Calculated properties

When AlGa$_3$N$_4$(11$\bar{2}$0) surface (space group R3m) (6.3 Å film) is calculated with optB88-vdW, the electron affinity is 4.02 eV.
We ran PBEsol on a thin (11$\bar{2}$0)-oriented layer of InCdPSe (about 8 Å thick (on the ordered crystal's own axes), with As for the outermost P) and found that its electron affinity is 4.07 eV.
We ran rVV10 on a 2D sheet of AsP (space group C2/m) (1 layer) and found that its electron affinity is 4.08 eV.
We ran r²SCAN+D3(BJ)-ATM on Ga$_2$In$_3$P$_2$As$_3$(010) surface (space group Cm) (8.2 Å film) and found that its electron affinity is 3.84 eV.
When HfTlS$_2$Cl(010) surface (space group P2$_1$/m) (12.8 Å film) is calculated with LDA, the electron affinity is 4.59 eV.
We ran HSE06 on the (100) surface of SrAc2S2H4 (space group I4/mmm) (8.3 Å film) and found that its electron affinity is 2.13 eV.
We ran optB86b-vdW on Pb$_3$S$_2$Se(010) surface (space group C2/c) (12.7 Å film) and found that its electron affinity is 3.73 eV.
When a sheet of SiBiTe3 is calculated with sX-LDA, the electron affinity is 4.15 eV.